Simulation summary

r2SCAN+U+rVV10 run on V2MoO7 (space group P21/c) finished: energy of formation = -2.2 eV/atom
r2SCAN meta-GGA run on V2PdAu2 (space group C2/m), (11-2) surface finished: work function = 4.7 eV
r2SCAN meta-GGA run on ThMgFe8B2 (space group P6/mmm) finished: largest atomic moment = 2.79 μB, magnetisation = 1.33 T, size of the spin polarisation at Fermi level = 26 %, lead of parallel spins over the best other order = 41 meV per magnetic atom
r2SCAN meta-GGA run on Sc-Mg-Co compound Sc2Mg3Co3 (space group P-3m1) finished: volume = 17 Å³/atom
r2SCAN meta-GGA run on magnesium aluminum niobium oxide (Mg2AlNbO6) (space group R3) finished: shear modulus = 106 GPa, Young's modulus = 270 GPa
HSE06 hybrid DFT run on NaAgSn2F10·2H2O (space group C2/m) finished: computed band gap = 4.3 eV
r2SCAN meta-GGA run on calcium hafnium arsenide (Ca4HfAs4) (space group C2/m) finished: energy of formation = -1.3 eV/atom
r2SCAN meta-GGA run on Cr-Sn compound CrSn (space group R3) finished: net moment = 0.0 μB/atom